{"compound": "oxygen vacancy, amorphous InGaZnO4, 3 K/ps cooling", "system": "168-atom sample no. 2, Fermi level at the conduction band minimum, against ½O2", "method": "HSE06 (relaxed in HSE06)", "remark": "a learned potential made the glass; not checked against measurements; corrected for the glass's own relaxation", "E_f + E_m (lowest formation energy, long-range migration barrier), q = +2 [eV]": 4.00}
{"compound": "interstitial hydrogen in amorphous indium gallium zinc oxide (In:Ga:Zn = 5:1:3)", "system": "168-atom sample no. 6, Fermi level at the conduction band minimum, against ½H2", "method": "DFT-HSE06", "remark": "a learned potential made the glass; the activation energy is too high, to judge by measurements", "E_f + E_m (lowest formation energy, long-range migration barrier), q = +1 [eV]": 0.01}
{"compound": "missing oxygen atom in amorphous In-Ga-Zn oxide with In, Ga and Zn in the atomic ratio 4:1:1", "system": "174-atom sample no. 1, Fermi level at the conduction band minimum, against ½O2", "method": "DFT-HSE06", "remark": "a learned potential made the glass; not checked against measurements; the highest saddle's energy is only estimated", "E_f + E_m (lowest formation energy, long-range migration barrier), q = +2 [eV]": 2.58}
{"compound": "oxygen vacancy in amorphous In–Ga–O (In:Ga = 1:2)", "system": "180-atom sample no. 2, Fermi level at the conduction band minimum, against ½O2", "method": "DFT-HSE06", "remark": "a learned potential made the glass; not checked against measurements; corrected for the glass's own relaxation", "E_f + E_m (lowest formation energy, long-range migration barrier), q = +2 [eV]": 4.11}
{"compound": "oxygen vacancy in amorphous In–Ga–O (In:Ga = 1:1)", "system": "mean over samples, Fermi level at the conduction band minimum, against ½O2", "method": "HSE06 (relaxed in HSE06)", "remark": "a learned potential made the glass; not checked against measurements", "E_f + E_m (lowest formation energy, long-range migration barrier), q = +2 [eV]": 3.42}
{"compound": "oxygen vacancy in amorphous In–Ga–O (In:Ga = 3:1)", "system": "180-atom sample no. 4, Fermi level at the conduction band minimum, against ½O2", "method": "DFT-r2SCAN", "remark": "a learned potential made the glass; not checked against measurements; corrected for the glass's own relaxation; a lower path may be missing", "E_f + E_m (lowest formation energy, long-range migration barrier), q = +2 [eV]": 2.38}
{"compound": "missing oxygen atom in amorphous In-Ga-Zn oxide with In, Ga and Zn in the atomic ratio 3:1:2", "system": "168-atom sample no. 7, Fermi level at the conduction band minimum, against ½O2", "method": "DD-PBE0", "remark": "a learned potential made the glass; not checked against measurements", "E_f + E_m (lowest formation energy, long-range migration barrier), q = +2 [eV]": 3.73}
{"compound": "a-Ga2O3:H_i", "system": "180-atom sample no. 3, Fermi level at the conduction band minimum, against ½H2", "method": "HISS", "remark": "a learned potential made the glass; the activation energy is too high, to judge by measurements", "E_f + E_m (lowest formation energy, long-range migration barrier), q = +1 [eV]": 1.48}
{"compound": "interstitial H in amorphous In-Ga-Zn oxide (In:Ga:Zn = 1:2:1)", "system": "171-atom sample no. 2, Fermi level at the conduction band minimum, against ½H2", "method": "DFT-HSE06", "remark": "a learned potential made the glass; the activation energy is too high, to judge by measurements", "E_f + E_m (lowest formation energy, long-range migration barrier), q = +1 [eV]": 0.27}
{"compound": "missing oxygen atom in amorphous In-Ga-Zn oxide with In, Ga and Zn in the atomic ratio 2:1:3", "system": "162-atom sample no. 3, Fermi level at the conduction band minimum, against ½O2", "method": "HSE06 (relaxed in HSE06)", "remark": "a learned potential made the glass; not checked against measurements; a lower path may be missing", "E_f + E_m (lowest formation energy, long-range migration barrier), q = +2 [eV]": 2.90}
{"compound": "missing oxygen atom in amorphous In-Ga-Zn oxide with In, Ga and Zn in the atomic ratio 1:1:4", "system": "156-atom sample no. 6, Fermi level at the conduction band minimum, against ½O2", "method": "DFT-r2SCAN", "remark": "a learned potential made the glass; not checked against measurements; corrected for the glass's own relaxation", "E_f + E_m (lowest formation energy, long-range migration barrier), q = +2 [eV]": 3.56}
{"compound": "interstitial hydrogen in amorphous indium gallium zinc oxide (In:Ga:Zn = 10:1:1)", "system": "mean over samples, Fermi level at the conduction band minimum, against ½H2", "method": "DFT-HSE06", "remark": "a learned potential made the glass; the activation energy is too high, to judge by measurements", "E_f + E_m (lowest formation energy, long-range migration barrier), q = +1 [eV]": -0.18}
{"compound": "an O vacancy in amorphous In-Ga oxide (In:Ga = 2:1)", "system": "180-atom sample no. 5, Fermi level at the conduction band minimum, against ½O2", "method": "DD-PBE0", "remark": "a learned potential made the glass; not checked against measurements; corrected for the glass's own relaxation", "E_f + E_m (lowest formation energy, long-range migration barrier), q = +2 [eV]": 2.84}
{"compound": "missing oxygen atom in amorphous In-Ga-Zn oxide with In, Ga and Zn in the atomic ratio 2:1:1", "system": "171-atom sample no. 1, Fermi level at the conduction band minimum, against ½O2", "method": "DFT-HSE06", "remark": "a learned potential made the glass; not checked against measurements; corrected for the glass's own relaxation", "E_f + E_m (lowest formation energy, long-range migration barrier), q = +2 [eV]": 3.56}
{"compound": "amorphous gallium zinc oxide (Ga:Zn = 1:1 in atomic ratio) with interstitial hydrogen", "system": "162-atom sample no. 1, Fermi level at the conduction band minimum, against ½H2", "method": "HISS", "remark": "a learned potential made the glass; the activation energy is too high, to judge by measurements", "E_f + E_m (lowest formation energy, long-range migration barrier), q = +1 [eV]": 1.36}
{"compound": "interstitial hydrogen in amorphous indium gallium zinc oxide (In:Ga:Zn = 2:1:2)", "system": "161-atom sample no. 2, Fermi level at the conduction band minimum, against ½H2", "method": "DFT-HSE06", "remark": "a learned potential made the glass; the activation energy is too high, to judge by measurements", "E_f + E_m (lowest formation energy, long-range migration barrier), q = +1 [eV]": 0.19}
{"compound": "missing oxygen atom in amorphous In-Ga-Zn oxide with In, Ga and Zn in the atomic ratio 1:3:6", "system": "154-atom sample no. 7, Fermi level at the conduction band minimum, against ½O2", "method": "DFT-r2SCAN", "remark": "a learned potential made the glass; not checked against measurements", "E_f + E_m (lowest formation energy, long-range migration barrier), q = +2 [eV]": 4.31}
{"compound": "missing oxygen atom in amorphous In-Ga-Zn oxide with In, Ga and Zn in the atomic ratio 3:1:1", "system": "168-atom sample no. 1, Fermi level at the conduction band minimum, against ½O2", "method": "HISS", "remark": "a learned potential made the glass; not checked against measurements", "E_f + E_m (lowest formation energy, long-range migration barrier), q = +2 [eV]": 4.28}
{"compound": "amorphous gallium zinc oxide (Ga:Zn = 2:1 in atomic ratio) with interstitial hydrogen", "system": "168-atom sample no. 7, Fermi level at the conduction band minimum, against ½H2", "method": "HISS", "remark": "a learned potential made the glass; the activation energy is too high, to judge by measurements", "E_f + E_m (lowest formation energy, long-range migration barrier), q = +1 [eV]": 1.33}
{"compound": "oxygen vacancy in amorphous In–Zn–O (In:Zn = 2:1)", "system": "168-atom sample no. 5, Fermi level at the conduction band minimum, against ½O2", "method": "DD-PBE0", "remark": "a learned potential made the glass; not checked against measurements; corrected for the glass's own relaxation", "E_f + E_m (lowest formation energy, long-range migration barrier), q = +2 [eV]": 2.85}
{"compound": "oxygen vacancy in amorphous In–Zn–O (In:Zn = 1:3)", "system": "153-atom sample no. 6, Fermi level at the conduction band minimum, against ½O2", "method": "DFT-HSE06", "remark": "a learned potential made the glass; not checked against measurements; corrected for the glass's own relaxation", "E_f + E_m (lowest formation energy, long-range migration barrier), q = +2 [eV]": 2.98}
{"compound": "oxygen vacancy in amorphous Ga–Zn–O (Ga:Zn = 1:5)", "system": "150-atom sample no. 1, Fermi level at the conduction band minimum, against ½O2", "method": "DD-PBE0", "remark": "a learned potential made the glass; not checked against measurements", "E_f + E_m (lowest formation energy, long-range migration barrier), q = +2 [eV]": 5.20}